First-principles data

WC run on V2W5, film with its surfaces parallel to the (001) planes, slab thickness ca. 14 Å, Miller indices {310} in the underlying cubic lattice, Cr substitution at the outermost W positions (remark: doubtful) finished: WF = 3.56 eV
r2SCAN+SOC run on LaY4Ag in P4/mmm, (110) face, 10.1 Å slab finished: WF = 2.86 eV
HSE06 run on Hf4In2BN in P-3m1, (10-10) face, 8.6 Å slab finished: WF = 3.84 eV
LDA run on Ca4In3 in R-3, (10-10) face, 8.3 Å slab finished: WF = 2.61 eV
r2SCAN+rVV10 run on MgNi2In in P63/mmc, (10-10) surface, 11.1 Å film finished: WF = 4.55 eV
r2SCAN+SOC run on PtPd2Al in I4/mcm, (101) face, 8.9 Å slab finished: WF = 4.91 eV
PBEsol run on Au3Cu2, (001) film, about 13 Å thick ({111} on the underlying tetragonal axes), with Zn for the outermost Au finished: WF = 4.67 eV
HSE03 run on ZrCl in P-3m1, 2D slab, 2-layer slab finished: WF = 4.46 eV
r2SCAN run on HfZr2CN2 in I4/mmm, (001) face, 13.8 Å slab (remark: doubtful) finished: WF = 2.10 eV
PBEsol run on Ca3AuIn3Ge2 in P-62m, (10-10) face, 12.7 Å slab finished: WF = 3.21 eV
HSE06 run on InNiGe in F-43m, (110) face, 10.4 Å slab finished: WF = 4.47 eV
r2SCAN run on Ti2Ga5 in P4/mbm, (100) surface, 13.6 Å film finished: WF = 3.92 eV
WC run on Pd2In in Pnma, (100) surface, 8.4 Å film finished: WF = 4.25 eV
r2SCAN run on IrCu3Al6 in P3m1, (11-20) face, 4.1 Å slab finished: WF = 4.71 eV
HSE06 run on MgIrGe in P4/nmm, (100) face, 10.2 Å slab finished: WF = 4.41 eV
HSE06 run on Y3C2, film with its surfaces parallel to the (11-20) planes, thickness: approx. 7 Å (remark: doubtful: this k-mesh is coarse for a metal) finished: WF = 2.38 eV